- TlHCl2 (space group No. 11): SCAN+rVV10 calculated band gap 3.79 eV
- CaLa2Zn3 (space group No. 123), neutral missing Ca atom (v_Ca), 24-atom cell: DFT-r2SCAN DOS within ~0.4 eV of EF 0.788 states/eV per atom
- SmSeO3Cl (space group Pnma): DFT-r2SCAN net magnetic moment μ 0.83 Bohr magnetons per atom
- K2HgGeSe4 (space group No. 121), Se-site S (S_Se), 1 in 16: DFT-r2SCAN unit-cell edge length a 8.030 angstrom, c-axis lattice parameter 6.911 angstrom, average bond length at the dopant site (2 nearest neighbors) 2.450 angstrom, lattice volume change on a per-atom basis -0.628 %
- Mn2Co3Si (space group No. 65), (010) surface plane, 11.9 Å film: HISS net magnetic moment μ 1.92 Bohr magnetons per atom
- Tl2Cu2ZrS4 (space group P-1), Se substituting for S (3-fold site), 1 in 12: DFT-r2SCAN energy of substitution 0.33 eV
- TaV5Rh2 (space group No. 115), neutral Ta on the Rh site (Ta_Rh), 32-atom cell, from the pure elements: DFT-HSE06 (remark: doubtful: it includes the strain energy of another functional's geometry) E_f 2.12 eV
- CaCuAs (space group I41md), (110) surface, 5.8 Å film: DFT-PBEsol E_vac − E_VBM 3.96 eV
- ZrTiWSi2 (space group Cmmm): DFT-PBEsol bulk modulus K 186 GPa
- Sc2InAlN4 (space group Cmmm), neutral N vacancy (next to 2 Al, 2 In and 2 Sc), 48-atom cell, from the pure elements: DFT-r2SCAN E_f 2.74 eV
- Fe6Co2PdPtNi6 (space group No. 42): GAM (remark: doubtful: it includes the strain energy of another functional's geometry) formation enthalpy -0.07 eV atom⁻¹
- Sr5As3H (space group No. 193): evGW0@PBEsol calculated largest gap near EF 1.383 eV, calculated E_LUMO − E_HOMO 1.383 eV